First-principles data

When C13H9NO6 (P-1) is calculated with r2SCAN+rVV10 shifted to the HSE06 gap, the n (λ = 589 nm, E at 35° to b) is 1.57, the principal refractive index at 589 nm (42° from a) is 1.97 and the refractive index at 589 nm at 48° to the c axis is 2.71.
When FeMgCa2Si4O12 (C2) is calculated with r2SCAN+U, the n(Fe 3d) per atom summed over filled states is 6.2, the DOS-weighted average of E − E_VBM over occupied Fe 3d states is -3.26 eV, the n(Si 3p) per atom summed over filled states is 0.9, the DOS-weighted average of E − E_VBM over occupied Si 3p states is -6.72 eV, the n(O 2p) per atom summed over filled states is 5.2 and the DOS-weighted average of E − E_VBM over occupied O 2p states is -4.93 eV.
When In6LaCa5 (Cmmm) is calculated with r2SCAN, the cell volume per atom is 29 Å3/atom.
When CoMgCuF6 (C2/c) is calculated with r2SCAN+U shifted to the HSE06 gap, the long-wavelength limit of the optical refractive index n∞ is 1.50, the optical permittivity ε_opt is 2.26, the real part of the complex refractive index at 589 nm is 1.52, the long-wavelength refractive-index anisotropy is 0.023, the Δn at 589 nm is 0.023 and the Abbe value is 43.
We ran r2SCAN on SnPtCe (P-62m) and found that its principal EFG component Vzz at the Sn site is 8.47 ×10²¹ V/m² and its asymmetry parameter of the electric field gradient at Sn is 0.01.
When mercury(II) hydroxide fluoride (P212121) is calculated with r2SCAN, the elastic stiffness constant C11 is 69.7 GPa, the elastic stiffness constant C12 is 34.2 GPa, the elastic stiffness constant C13 is 38.9 GPa, the elastic stiffness constant C22 is 47.2 GPa, the elastic stiffness constant C23 is 31.3 GPa and the elastic stiffness constant C33 is 105 GPa.
When Sc2LiSbO6 (R3) is calculated with r2SCAN, the cell volume per atom is 12 Å3/atom.
We ran r2SCAN on Co4LaB (P6/mmm) and found that its volumetric mass density is 8.20 g/cm3.
We ran r2SCAN on CuAg2TeS4 (I-4) and found that its principal EFG component Vzz at the S site is 14.4 ×10²¹ V/m², its asymmetry parameter of the electric field gradient at S is 0.09, its magnitude of CQ(S) is 24.1 MHz and its highest S NQR frequency is 12.1 MHz.
When GaPSe4 (I-4) is calculated with r2SCAN+rVV10, the effective mass of holes in the a–b plane is 0.90 m_0 and the mh* (∥ c) is 0.63 m_0.
When Sn3Ir4Ba2Sb (P-4m2) is calculated with r2SCAN, the ΔHf is -0.5 eV atom⁻¹.
We ran r2SCAN on CrNi9Sb2 (P4/mmm) and found that its principal EFG component Vzz at the Cr site is 1.08 ×10²¹ V/m², its asymmetry parameter of the electric field gradient at Cr is 0.00, its magnitude of CQ(Cr) is 3.91 MHz, its highest Cr NQR frequency is 1.95 MHz, its principal EFG component Vzz at the Sb site is 1.28 ×10²¹ V/m² and its asymmetry parameter of the electric field gradient at Sb is 0.00.
We ran r2SCAN on Ti7AlN8 (Fm-3m) (remark: metallic, and in good metals electrons carry most of the heat) and found that its B/G ratio is 1.51, its vl is 10.2 km/s, its transverse elastic wave velocity vt is 6.07 km/s, its Debye sound velocity vD is 6.72 km/s, its Debye temperature is 950 K and its minimum lattice thermal conductivity κ_min is 2.8 W m⁻¹ K⁻¹.
When ZnBeSe2 (Cm) is calculated with r2SCAN, the ΔHf is -0.9 eV atom⁻¹.
When Fe3CoB4 (Pm) is calculated with r2SCAN, the elastic stiffness constant C44 is 192 GPa, the elastic stiffness constant C55 is 149 GPa, the elastic stiffness constant C66 is 193 GPa, the elastic stiffness constant C15 is 11.9 GPa, the elastic stiffness constant C25 is 4.8 GPa and the elastic stiffness constant C35 is 4.6 GPa.
We ran r2SCAN+rVV10 on PdNi3Se8 (C2/m) and found that its Drude plasma energy ħΩ_p is 2.85 eV, its root mean square (RMS) electron velocity on the Fermi surface is 4.43 ×10⁵ m/s, its ρ0 × λ is 27.5 ×10⁻¹⁶ Ω m², its minimum plasma energy ħω_p is 2.64 eV, its Drude plasma energy (maximum over directions) is 3.04 eV and its resistivity scaling figure of merit ρλ for the best axis is 24.4 ×10⁻¹⁶ Ω m².
We ran r2SCAN+U on FeLa2GeO6 (P-1) and found that its elastic stiffness constant C44 is 65.8 GPa, its elastic stiffness constant C55 is 61.1 GPa, its elastic stiffness constant C66 is 62.4 GPa, its elastic stiffness constant C14 is -9.8 GPa, its elastic stiffness constant C15 is -17.9 GPa and its elastic stiffness constant C16 is 0.6 GPa.
We ran r2SCAN on CaGe (Cmcm) and found that its Drude plasma energy ħΩ_p is 2.98 eV, its root mean square (RMS) electron velocity on the Fermi surface is 5.05 ×10⁵ m/s, its ρ0 × λ is 29.9 ×10⁻¹⁶ Ω m², its minimum plasma energy ħω_p is 2.09 eV, its Drude plasma energy (maximum over directions) is 3.65 eV and its resistivity scaling figure of merit ρλ for the best axis is 19.9 ×10⁻¹⁶ Ω m².
When MoCrF5 (P21/c) is calculated with r2SCAN+U, the elastic stiffness constant C11 is 46.8 GPa, the elastic stiffness constant C12 is 40.1 GPa, the elastic stiffness constant C13 is 26.2 GPa, the elastic stiffness constant C22 is 80.6 GPa, the elastic stiffness constant C23 is 46.3 GPa and the elastic stiffness constant C33 is 58.3 GPa.
When V5TaC6 (C2/m) is calculated with r2SCAN, the Drude plasma energy ħΩ_p is 3.81 eV, the root mean square (RMS) electron velocity on the Fermi surface is 3.61 ×10⁵ m/s, the ρ0 × λ is 13.0 ×10⁻¹⁶ Ω m², the minimum plasma energy ħω_p is 3.65 eV, the Drude plasma energy (maximum over directions) is 4.06 eV and the resistivity scaling figure of merit ρλ for the best axis is 11.7 ×10⁻¹⁶ Ω m².
We ran r2SCAN+rVV10 on Sc4PBr6 (Pbam) and found that its nearest-neighbour bond length d(Sc–P) is 2.49 Å and its nearest-neighbour bond length d(Sc–Br) is 2.72 Å.
We ran r2SCAN on Au3Zr (Pmmn) and found that its elastic stiffness constant C44 is 60.6 GPa, its elastic stiffness constant C55 is 35.9 GPa and its elastic stiffness constant C66 is 38.6 GPa.
We ran r2SCAN+rVV10 on LiK5Br6 (C2/m) and found that its cell volume per atom is 32 Å3/atom.
When Ba4GeP (P4/mmm) is calculated with r2SCAN, the elastic stiffness constant C11 is 43.3 GPa, the elastic stiffness constant C12 is 27.2 GPa, the elastic stiffness constant C13 is 10.5 GPa, the elastic stiffness constant C33 is 60.3 GPa, the elastic stiffness constant C44 is 7.0 GPa and the elastic stiffness constant C66 is 24.0 GPa.